PBEsol run on Mn diffusion along the Σ11 (113)[1-10] symmetric tilt grain boundary in fcc Cu (remark: the same calculation in r2SCAN missed its lab check) finished: Mn–V pair migration energy along [1-10] (Cu sites) = 0.47 eV, Mn–V pair migration energy along [33-2] (Cu sites) = 0.98 eV